Computed values

Within rev-vdW-DF2, SiH2CH3 adsorbed on Si-terminated Mo3Si(110) precovered with 11.1 C per nm² (1.35 nm² cell) (remark: this method missed its lab check on clean surfaces; the surface itself rearranges; the layer rearranges into a lower form than its reference; may include a further rebuilding of the surface) is found to have a formation energy E_f with respect to gaseous CH4, SiH4 and H2 of -0.46 eV and a change in adsorption energy relative to the clean surface (positive = weaker binding) of 0.61 eV.